Task: estimate the transition-state theory on rev-vdW-DF2//r2SCAN+rVV10 result for the reaction MoOCl4 → MoOCl3* + Cl* on a-Al2O3 slab with 7.2 surface OH per nm² (supercell area 1.11 nm², p_gas = 10 Pa) (remark: this method missed its lab check on sticking probabilities; includes a surface proton's move; one patch of a glass that a learned potential made; the saddle may be that of another motion; the slab has a lower form; with estimated vibrations).
Answer: log10 of the rate constant from the adsorbed state in s⁻¹ at 250 °C 2.4

Q: What does transition-state theory on HSE06-D3(BJ)//r2SCAN+rVV10 give for the reaction [C2F3O2]* + Mo(CO)6 → [C2F3O2]Mo(CO)5* + CO at a full inhibitor layer of CF3COOH (bound by CF3COOH + OH* → C2O2F3* + H2O; 3.4 per nm²), less one molecule per cell, on a-SiO2 slab with 4.1 surface OH per nm² (supercell area 1.45 nm², p_gas = 10 Pa) (remark: not checked against measurements; an unconfirmed saddle; one patch of a glass that a learned potential made; the slab has a lower form; with estimated vibrations)?
A: The log10 of the rate constant from the adsorbed state in s⁻¹ at 250 °C is -1.1.